Simulation summary

Within B3LYP-D4/C-PCM with no outer waters, [Mo(C2H3O2)(OH)3(H2O)2] (solvent: water) (distorted octahedral, triplet, ligand bound by 1 carboxyl O; ligand, in any protonation state: acetate) is found to have a bond length r(Mo–O) to the ligand's carboxyl group of 2.064 Å, a shortest distance from Mo to a coordinated hydroxide oxygen of 1.900 Å, a maximum Mo–OH bond distance of 1.957 Å, a shortest Mo–O(aqua) bond length of 2.198 Å and a length of the longest molybdenum–water bond of 2.331 Å.